crystal & symmetry & case & theory & result \\
\hline
SnSi2 & Pm & - & r²SCAN & calculated widest DOS gap near the Fermi level EF 0.423 eV; calculated HOMO-LUMO energy gap ΔEHL 0.423 eV \\
Sr2Cu & I4/mmm & (1 1 0) face, slab thickness = 8.0 Å & HISS & WF 2.53 eV \\
BiSbSe2Te & R3m & free-standing 2D crystal, 2L & PET-OMAD-S+D3(BJ) (machine-learned potential) & energy of cleavage 0.71 J/m² \\
CsLiCdO2 & P-1 & - & SCAN+rVV10 & electron band mass 0.35 m_0 \\
NaLiMnI3Br & P1 & - & HSE & calculated electronic band gap 4.52 eV \\
MgZnS2 & I-42d & - & HSE & calculated widest DOS gap near the Fermi level EF 3.941 eV; calculated HOMO-LUMO energy gap ΔEHL 3.941 eV \\
Ni2Cu & I41/amd & (0 0 1) face, slab thickness = 10.5 Å & r²SCAN & WF 4.84 eV \\
Rb2VF2Cl4 & C2/m & - & CHGNet 0.3.0+D3(BJ) (machine-learned potential) & bulk modulus 15 GPa \\